{"formula": "gaseous SbCl3(NH3)⁺", "case": "doublet, cation of: amminetrichloroantimony", "xc": "ωB97X-D3(BJ)", "centre-to-ligand Sb–Cl distance [Å]": 2.321, "r(Sb-N) [Å]": 2.196, "angle subtended at Sb by two Cl atoms [°]": 119, "chlorine–antimony–nitrogen angle [°]": 85}
{"formula": "gaseous SbCl2I", "case": "name: dichloroiodoantimony", "xc": "ωB97X-D3(BJ)", "centre-to-ligand Sb–Cl distance [Å]": 2.325, "r(Sb-I) [Å]": 2.654, "angle subtended at Sb by two Cl atoms [°]": 97, "minimum Cl-Sb-I angle [°]": 97, "largest Cl–Sb–I bond angle [°]": 98}